Simulation summary

HSE12 run on tetragonal FeRh4ZnIn2 [P4/mmm] finished: net magnetic moment μ = 0.59 μB/atom
HSE run on cubic Cs2CuIrCl6 [Fm-3m] finished: computed minimum direct band gap = 2.050 eV, direction-averaged hole mass mh (harmonic mean) = 2.428 m0